Calculated properties

| crystal | symmetry | system | theory | DOS near E_F (about ±0.2 eV) [states/eV per atom] |
|---|---|---|---|---|
| Mo8Ta3W | Immm | (001) surface, 9.5 Å thick film | SCAN+rVV10 | 0.816 |
| AuPt5V4 | P4/mmm | (110) surface, 3.8 Å thick film | PBEsol | 1.202 |
| Mo3Nb4Ru2 | P-3m1 | (0001) surface, 8.2 Å thick film | PBEsol | 1.048 |
| In2PdSn4Sr2 | I4/mmm | (101) surface, 17.0 Å thick film | PBEsol | 0.529 |